DFT results

Mo2P in I4/mcm was studied in DFT-r2SCAN, where its calculated bandgap energy equals 0.00 eV.
Within AM05, YRu3AlSb in P-6m2 is found to have a calculated bandgap energy of 0.00 eV.
Nb5Cu2 in I4/mmm was studied in DFT-HSE06, where its calculated bandgap energy equals 0.00 eV.
Within DFT-HSE06, TlH2N in P21/m ((001) plane strained biaxially by +1.5%, remaining dimensions unchanged) (remark: doubtful: a control may not isolate what it is meant to, or may not be quite as described) is found to have a calculated bandgap energy of 1.44 eV.